First-principles data

Formula, Symmetry, Theory, Result
Br₆InRbSr, P-31c, HSE, theoretical smallest direct gap 4.13 eV; theoretical band gap including spin-orbit coupling 4.03 eV
Co5(HPO4)2(PO4)2·4H2O, C2/c, r2SCAN+U, mh* along b 27 m_0; effective hole mass along a direction tilted 4° from the c axis 31 m_0; valence-band hole effective mass at an angle of 4° to the reciprocal axis a* 49 m_0
Al₄Au₃Ba₂Ga, P-4m2, r²SCAN, n(Ba 5p) per atom summed over filled states 5.9; band center ε_5p − EF of occupied Ba states -13.26 eV; n(Au 5d) per atom summed over filled states 9.6; band center ε_5d − EF of occupied Au states -5.13 eV; n(Ga 4s) per atom summed over filled states 1.2; band center ε_4s − EF of occupied Ga states -6.21 eV
C₁₆H₁₂BrNO₃, P-1, r2SCAN+rVV10, formation energy -0.17 eV/atom